Calculated properties

At the DFT (r2SCAN) level, an O atom (bonded to 1 Ga and 3 Zn; 3.82 Å from the defect) at interstitial H (charge +1; as a hydroxyl; nearest metals Zn at 2.3 Å, Zn at 2.4 Å, Zn at 2.5 Å, Zn at 2.7 Å and Zn at 3.0 Å) in a-GaZnO (Ga:Zn = 1:5) (remark: not checked against measurements; a learned potential made the glass; without the cell's charged background, about 0.2 eV higher per unit of positive charge; with the core hole its sign may differ) shows an initial-state contribution to the O 1s binding energy shift from the average over O atoms in the defect-free film of 0.53 eV and an initial-state oxygen 1s core-electron binding energy minus that of the same atom without the defect of 0.15 eV. According to DFT (PBEsol), N doping on the O site in an amorphous Al₂O₃ capacitor stack with Mo(110) electrodes on both sides (distance to the outermost electrode plane 1.1 Å, interface 1, neighbours: 1 Al, 3 Mo, sheet density 8.9×10¹³ cm⁻²) (remark: one site in one model) has a Bader electrons gained by the electrode from the defect of -0.21 and a net atomic charge of N from Bader analysis of -1.53 e. At the RPBE-D3(0) on r2SCAN+rVV10 geometries level, the system of one S atom and a single unsupported 1H-WS₂ sheet without defects (remark: r2SCAN+rVV10 missed the one such barrier measured; bonds of the sheet break open; the guest pulls one of the sheet's atoms from its place; the atom probably desorbs more easily than it passes; changing places with one of the sheet's atoms may be far easier; changing places with one of the sheet's atoms is probably far easier; partly strain, at r2SCAN+rVV10's lattice constant) shows a sheet-crossing barrier E_b referenced to the landing site of 5.82 eV. At the PBEsol on r2SCAN+rVV10 geometries level, rutile TiO2 with 2 Ga for Ti and 1 Mo for Ti in 8 formula units (lowest arrangement found, stress-free, space group Imm2, the ideal rutile cell's axes a ≤ b) (remark: not checked against measurements) shows an a-axis Born effective charge averaged over the Ga atoms of 4.28 e, a mean gallium dynamical effective charge along the b axis of 4.28 e, an average dynamical effective charge of gallium in the c direction of 4.08 e, an a-axis Born effective charge averaged over the O atoms of -2.69 e, a mean oxygen dynamical effective charge along the b axis of -2.69 e and an average dynamical effective charge of oxygen in the c direction of -3.08 e. According to r2SCAN+rVV10, vacancy-compensated Pbcn-HfO₂ containing 12.5 at.% Gd and 6.25 at.% Ti on a cation basis with 3.12% of its O sites empty (cell and ions relaxed to zero stress, single Hf₂₆Gd₄Ti₂O₆₂ SQS cell) has an effective coordination number of Gd of 5.9, a mean bond length at Gd sites of 2.290 Å, an effective coordination number of Hf of 5.6, a mean bond length at Hf sites of 2.074 Å, an effective coordination number of Ti of 4.5 and a mean bond length at Ti sites of 1.903 Å. According to r2SCAN+rVV10, rock-salt MgO with 8 Be for Mg in 16 formula units (one quasi-random cell, stress-free, space group P1, pseudocubic axes a ≤ b ≤ c) (remark: this method missed its lab check; the rock-salt cell is probably only metastable) has a frequency of the soft mode polarized along a of 79 cm⁻¹, a soft phonon frequency for polarization along b of 79 cm⁻¹, a soft-mode frequency along the c axis of 79 cm⁻¹, a fractional soft-mode contribution to ε_ion along a of 0.32, a soft-mode fraction of the ionic dielectric constant along b of 0.28 and a soft-mode dielectric strength normalised to the sum over all polar phonons (E ∥ c) of 0.33. At the r2SCAN+rVV10//rev-vdW-DF2 level, the reaction MoH2Cp2(g) + 2 SiH3CH3(g) → MoSi2(s) + 6 C2H2(g) + 6 H2(g) (remark: this method missed its lab check, putting depositions too far uphill) shows a reaction energy without zero-point or thermal corrections of 13.93 eV, a ΔG_rxn (200 °C, each gas at 1 bar) of 6.90 eV, a ΔG_rxn (300 °C, each gas at 1 bar) of 5.64 eV and a ΔG_rxn (400 °C, each gas at 1 bar) of 4.37 eV. According to r2SCAN+rVV10, the band of the wag of BH2 bonded to Ge and Si (one mode per cell) at the reacting site after the step B2H6(g) → BH3* + BH3(g) (at the two atoms of one dimer (bare Si and bare Ge)) on otherwise H-covered Si(001)-2×1 (2.4 nm² cell) (remark: not checked against measurements; this method's intensities are noisy on Si and Ge, and weak ones by twofold or more; the product may have lower forms) has an IR intensity per cell with the field normal to the surface of 0.4 km/mol. At the rev-vdW-DF2 + harmonic transition-state theory level, inward hydrogen diffusion at Mo₃Si(110) (Si-terminated) (1.5 hydrogen atoms nm⁻², surface to subsurface (depth ≤ 2.15 Å), most stable site in each region, no quantum tunneling) (remark: not checked against measurements) shows a decimal logarithm of the rate constant k in reciprocal seconds at 200 °C of 2.8, a decimal logarithm of the rate constant k in reciprocal seconds at 300 °C of 4.5 and a decimal logarithm of the rate constant k in reciprocal seconds at 400 °C of 5.8. According to r2SCAN+rVV10//PBE0-D3(BJ), the gas-phase reaction cyclo[CH(CH3)CH2CH2CH2CH2] → cyclo[C(CH3)CH2CH2CH2CH2] + H (remark: not checked against measurements) has a heat of reaction, ΔH, at 298 K of 365.9 kJ/mol. At the hybrid DFT (HSE06) level, a nearest-neighbor Vac_N–Ge_Si pair in beta-Si₃N₄ (charge 0, spin 1/2, on the N site with 3 Si at a mean 1.73 Å, about Cs symmetry, nucleus: N with 3 Si at 1.71 to 1.72 Å, 4.69 Å from the atom with the most spin) shows a smallest-magnitude principal value of the ¹⁴N hyperfine tensor of 19.3 MHz, a ¹⁴N HFC principal value A_ii (second largest in magnitude) of 19.6 MHz, an A(¹⁴N) principal value (largest in magnitude) of 32.2 MHz and a part of the ¹⁴N hyperfine constant a_iso due to core-electron spin polarization of -3.86 MHz. At the r2SCAN-D4//ωB97X-D3(BJ) level, Br⁻ production by DEA to gas-phase NF₂Br with NF₂ as the neutral fragment (remark: not checked against measurements) shows a minimum energy thermochemically required for the reaction at 0 K of -2.30 eV. At the ωB97M-V//ωB97X-D3(BJ) level, the gas-phase dissociation TeH(CF3)⁻ → Te(CF3) + H⁻ (remark: not checked against measurements) shows a dissociation energy (T = 0 K) of 2.60 eV. According to transition-state theory on r2SCAN+rVV10, the reaction Hf(NMe2)4 → Hf(NMe2)3* + NMe2* (Hf(NMe2)4 = tetrakis(dimethylamido)hafnium) at a full inhibitor layer of trimethoxy(propyl)silane (bound by Si(nPr)(OMe)3 → SiC5H13O2* + CH3O*; 1.3 per nm²) on bare TiSi₂ (C54) (001) (1.57 nm² slab cell, gas phase at 10 Pa) (remark: not checked against measurements; from a constrained structure, not a true saddle; the slab has a lower form; with estimated vibrations) has a lg(A/s⁻¹) for the forward reaction of the adsorbed reactant, T = 250 °C of 8.1 and a log k (base 10, k in s⁻¹) for the surface reaction from the adsorbed state at 250 °C of -10.8. According to ωB97M-V/C-PCM//B3LYP-D4, the NH₃ + GeH₂(GeH₃)₂ reaction yielding H₂ + GeH(NH₂)(GeH₃)₂ in water (non-ionized species at 1 mol·L⁻¹ in pure water, solvent not modeled explicitly) (remark: checked against only a few measurements) has a Gibbs free energy of reaction at 25 °C of 32.9 kJ/mol. According to LAK on r2SCAN geometries, an O atom (bonded to 4 In; 2.66 Å from the defect) at an O vacancy holding two H (charge +2; as one H on metal and a hydroxyl; the missing O was bonded to 4 In; nearest metals In at 1.9 Å, In at 2.2 Å, In at 2.3 Å, In at 2.5 Å and In at 3.7 Å) in In₂O₃ with an amorphous structure (remark: such values missed their lab check; a learned potential made the glass) has a ¹⁷O quadrupole coupling constant (C_Q) of 2.82 MHz. At the PBE0-D3(BJ)//ωB97X-D3(BJ) level, the gas-phase dissociative ionization e⁻ + HfCl2(OEt) → HfCl(OEt)⁺ + Cl + 2 e⁻ (remark: not checked against measurements) shows a minimum energy thermochemically required for the reaction at 0 K of 11.82 eV. According to r2SCAN+rVV10, a single Co atom adsorbed on clean TiN(111) with Ti as the outermost layer (remark: this method missed its lab check on metal adatoms; functionals disagree on its spin; the slab's magnetism may be an artefact) has an E_b of the adatom relative to the free atom (negative = bound) of -4.174 eV. According to HSE06-D3(BJ)//r2SCAN+rVV10, the reaction GeH4 → GeH3* + H* on amorphous HfO2 with 6.7 OH per nm² (1.19 nm² cell) (remark: r2SCAN+rVV10 missed its lab check on barriers; one patch of a glass that a learned potential made) has an E_a from the adsorbed state of 1.38 eV and a transition-state energy referenced to the reactants at infinite separation of 0.86 eV. At the DFT (PBEsol) level, Cl on O's site in a stack of amorphous SiO₂ between Mo(110) electrodes with 1.8 more O per nm² (distance to the outermost electrode plane 2.0 Å, interface 1, neighbours: 2 Mo, 1 Si, sheet density 8.9×10¹³ cm⁻²) (remark: one site in one model; the defect moves or rebonds away from this site; includes another atom's leaving its site; includes a wider rearrangement of the stack; only its sign was checked against measurements) shows a change in the barrier to electrons at the gate electrode (positive when the effective work function goes up) of 0.08 eV. At the r2SCAN ΔSCF on r2SCAN+rVV10 geometries level, a Si atom (bonded to O and 3 C) of intact adsorbed SiMe3(OMe) on amorphous Al₂O₃ surface with OH at an areal density of 7.2 nm⁻² (at a coverage of 0.90/nm²) (remark: its lab check passed, but had no case like this; one small patch, and a learned potential made the glass; the surface is metastable, as it has a lower form) shows a binding energy E_b of the silicon 2p3/2 level with respect to the vacuum level of the surface without adsorbates (calibrated to one measured line) of 106.80 eV. According to LAK ΔSCF on r2SCAN geometries, a Ga atom (with a share of the trapped electrons; neighbours O at 1.89, 1.90 and 2.03 Å; nearest metal In at 2.71 Å; 2.91 Å from the defect) at an O vacancy holding one H (charge -1; as H on metal; the missing O was bonded to 2 Ga and 1 Zn; nearest metals Zn at 1.7 Å, Ga at 1.7 Å, Ga at 2.9 Å, Ga at 3.5 Å and In at 3.8 Å) in amorphous InGaZnO4 of low density (4.75 g/cm³) (remark: not checked against measurements; a learned potential made the glass; metals trap two of the electrons, and in HSE06 such forms are almost never as stable as charge +1; without the cell's charged background, about 0.2 eV higher per unit of positive charge) has a XPS chemical shift ΔE_b of the Ga 2p level relative to its mean in the defect-free film of -0.66 eV. At the B2GP-PLYP-D3(BJ)//ωB97X-D3(BJ) level, H⁻ production by DEA to gas-phase GeHFCl with GeFCl as the neutral fragment (remark: not checked against measurements) shows a minimum energy thermochemically required for the reaction at 0 K of 0.60 eV. At the DFT (r2SCAN) level, ZrIr [#63] (remark: not checked against measurements) shows a (ρ₀λ)_a, constant mean free path of 9.62 ×10⁻¹⁶ Ω m², a ρλ along the b axis at constant λ of 47.2 ×10⁻¹⁶ Ω m², a c-axis ρ₀λ figure of merit in the constant-mean-free-path approximation of 20.6 ×10⁻¹⁶ Ω m² and a direction-averaged ρ₀λ product (constant mean free path approximation) of 17.3 ×10⁻¹⁶ Ω m². According to DFT (r2SCAN), a Cuᵢ center in NbN [#187] (remark: not checked against measurements) has an E_sol(Cu) vs. bulk Cu of 6.92 eV. At the rev-vdW-DF2 level, Mo-site Na in free-standing 2H-MoS₂ single layer (remark: such values missed their lab check) shows an E(-2/-1) - E_VBM of 1.91 eV, an E_CBM - E(-2/-1) of -0.18 eV and a CTL (-1/-2) w.r.t. vacuum of -4.25 eV. According to ωB97M-V//ωB97X-D3(BJ), gaseous CH2Br⁻ (anion of: bromomethyl radical) has a multiplicity of the most stable spin state of 1. At the r2SCAN on HSE06 geometries level, As on Si's site next to interstitial N in 4H-SiC [P63mc] (4H polytype, charge +1, spin 1/2, on the quasi-cubic site of Si, about C1 symmetry, nucleus: C with 4 Si at 1.85 to 1.90 Å, 2.76 Å from the atom with the most spin) shows a Voronoi spin population of the atom of 0.025 electrons. At the TASK on r2SCAN geometries level, InGaZnO₄ (R3m) containing 3.1×10²¹ cm⁻³ of Si_Zn defects (25% of Zn sites) (Ga/Zn layer-ordered crystal, periodic neutral dopants, pristine r2SCAN cell, no SOC) (remark: the same calculation in HSE06 missed its lab check) shows an absorption-edge blueshift of the pristine host in the rigid-band approximation (RBA) at equivalent electron doping of 2.625 eV, an optical effective mass for the same electron doping modeled by a rigid Fermi-level shift in the undoped host of 0.783 m0 and a rigid-band unscreened plasma energy of the pristine host at equal electron density of 3.29 eV. According to r2SCAN+rVV10, one V atom on suspended single-layer 1H-WS₂ containing one W vacancy (remark: not checked against measurements; a trap on the path costs more to leave; leaving the opening costs more) has an out-of-plane migration barrier through the layer from the landing site of 0.01 eV. According to ωB97X-D3(BJ), gaseous La(SMe)3 (name: tris(methanethiolato)lanthanum) has an E_ZPE of 3.185 eV. At the ωB97M-V/C-PCM//B3LYP-D4 level, the reaction Si(OH)₃-OGa(OH)₂(H₂O) + HF (aqueous Si–O cleavage, Ga silicate cluster model) (3 extra explicit H2O, [etchant] = 1 M, associative pathway) (remark: this method missed its lab check; includes the metal's uptake of water; the metal may hold too few waters; forms with a further bridge, which can be much lower, were left out) shows a Gibbs free energy of association of the separated reactants into the reactant complex at 25 °C of -1.5 kJ/mol, a ΔG_TS1 relative to the sum of the isolated reactants (Si–F bond making, T = 25 °C) of 25.7 kJ/mol, a free energy of intermediate 1 (adduct) at 25 °C with respect to the separated reactants of 22.6 kJ/mol, a Gibbs energy ΔG at 25 °C of transition state 2 (2 hydrogen transfers) referenced to infinitely separated reactants of 44.2 kJ/mol, a free energy of intermediate 2 (an adduct) with respect to the isolated reactants at 25 °C of -4.5 kJ/mol and a free energy at 25 °C of the third activated complex (cleavage of the Si-O bond) with the separated reactants taken as zero of 9.7 kJ/mol.